{"compound": "clean (111) surface of rhodium", "system": "Si atom (in Cl3Si; bonded to 3 Cl, and to Rh of the surface) of reacted SiCl4 (split into Cl3Si (on Rh) and Cl (on Rh)), coverage 1.01 × 10¹⁴ cm⁻²", "method": "r²SCAN ΔSCF on r²SCAN+rVV10 geometries", "remark": "not checked against measurements; other products may be lower", "work-function-corrected Si 2p3/2 binding energy shift vs. Si with 4 bonded Cl neighbours in SiCl4 vapour (Φ of the adsorbate-free surface added) [eV]": -3.62, "initial-state (IS) shift of the Si 2p3/2 core-electron binding energy from that of Si attached to 4 Cl in gaseous SiCl4, corrected by adding the adsorbate-free surface's work function [eV]": -0.80, "screening contribution ΔE_scr to the Si 2p3/2 XPS shift from Si with 4 Cl nearest neighbours in SiCl4 vapour, after adding the surface's pre-adsorption work function [eV]": -2.82}
{"compound": "Ir(111)-(2×2) with 0.25 ML of O in fcc sites", "system": "Si atom (in C3H9Si; bonded to 3 C, and to O of the surface) of reacted SiMe3Cl (split into C3H9Si (on O) and Cl (on Ir)), coverage 0.98 × 10¹⁴ cm⁻²", "method": "r²SCAN ΔSCF on r²SCAN+rVV10 geometries", "remark": "not checked against measurements; other products may be lower", "ΔBE(Si 2p3/2) vs. Si bonded to 3 C and Cl in Me3SiCl(g) after adding Φ of the adsorbate-free surface [eV]": -1.07, "initial-state part of the Si 2p3/2 shift (relative to Si bonded to 3 C and Cl in gaseous SiMe3Cl, after adding the adsorbate-free surface's work function) [eV]": 0.65, "final-state (screening) part of the Si 2p3/2 shift (relative to Si bonded to 3 C and Cl in gaseous SiMe3Cl, after adding the adsorbate-free surface's work function) [eV]": -1.72}